Simulation summary

| Compound | Symmetry | Functional | Result |
|---|---|---|---|
| Sr2CaPd2Pt7 | R-3m | DFT (r2SCAN) | quadrupole coupling size (Ca) 2.64 MHz; highest NQR line (Ca) 0.566 MHz; field gradient Vzz (Pd) -5.35 ×10²¹ V/m²; field gradient's asymmetry (Pd) 0.00; quadrupole coupling size (Pd) 85.4 MHz; highest NQR line (Pd) 25.6 MHz |
| Pd3GeBi2 | Cmc21 | DFT (r2SCAN) | quadrupole coupling size (Bi) 393 MHz; highest NQR line (Bi) 63.1 MHz |
| CuTa2Se6 | C2/m | r2SCAN+rVV10 | quadrupole coupling size (Ta) 813 MHz; highest NQR line (Ta) 158 MHz |
| CeMnGe | P4/nmm | DFT (r2SCAN) | quadrupole coupling size (Ge) 13.1 MHz; highest NQR line (Ge) 2.18 MHz |
| Sr2LaIrO6 | C2/m | DFT (r2SCAN) | quadrupole coupling size (La) 44.1 MHz; highest NQR line (La) 9.11 MHz |
| rhombohedral Ni3S2 | - | DFT (r2SCAN) | quadrupole coupling size (S) 1.67 MHz; highest NQR line (S) 0.833 MHz |
| Hf4MnSb2 | I4/mcm | DFT (r2SCAN) | quadrupole coupling size (Mn) 7.01 MHz; highest NQR line (Mn) 2.10 MHz; field gradient Vzz (Sb) 11.1 ×10²¹ V/m²; field gradient's asymmetry (Sb) 0.23; quadrupole coupling size (Sb) 146 MHz; highest NQR line (Sb) 43.4 MHz |
| C6H4O2NCl | P-1 | r2SCAN+rVV10 | quadrupole coupling size (Cl) 67.0 MHz; highest NQR line (Cl) 33.7 MHz |
| CsMgP | P4/nmm | r2SCAN+rVV10 | quadrupole coupling size (Mg) 3.94 MHz; highest NQR line (Mg) 1.18 MHz; field gradient Vzz (P) 0.22 ×10²¹ V/m²; field gradient's asymmetry (P) 0.00 |
| BaV2O6 | C2/m | DFT (r2SCAN) | quadrupole coupling size (V) 5.85 MHz; highest NQR line (V) 1.22 MHz |
| BaCaLa2Ni | P4/mmm | DFT (r2SCAN) | quadrupole coupling size (Ca) 5.78 MHz; highest NQR line (Ca) 1.24 MHz; field gradient Vzz (La) -5.17 ×10²¹ V/m²; field gradient's asymmetry (La) 0.77; quadrupole coupling size (La) 25.7 MHz; highest NQR line (La) 5.17 MHz |
| Mg5ZnIn | P4/mmm | DFT (r2SCAN) | quadrupole coupling size (In) 106 MHz; highest NQR line (In) 17.7 MHz |
| HfTi2C2 | R-3m | DFT (r2SCAN) | quadrupole coupling size (Ti) 8.65 MHz; highest NQR line (Ti) 1.85 MHz; field gradient Vzz (C) 0.38 ×10²¹ V/m²; field gradient's asymmetry (C) 0.00 |
| ZrTiRh | P4/nmm | DFT (r2SCAN) | quadrupole coupling size (Ti) 4.49 MHz; highest NQR line (Ti) 0.962 MHz; field gradient Vzz (Rh) -0.83 ×10²¹ V/m²; field gradient's asymmetry (Rh) 0.00 |
| RbKMnS3 | P-1 | r2SCAN+rVV10 | quadrupole coupling size (K) 1.73 MHz; highest NQR line (K) 0.991 MHz; field gradient Vzz (Mn) -3.14 ×10²¹ V/m²; field gradient's asymmetry (Mn) 0.18; quadrupole coupling size (Mn) 25.1 MHz; highest NQR line (Mn) 7.47 MHz |
| Li2Ni2PdO6 | C2/m | r2SCAN+U | quadrupole coupling size (Ni) 15.9 MHz; highest NQR line (Ni) 8.04 MHz |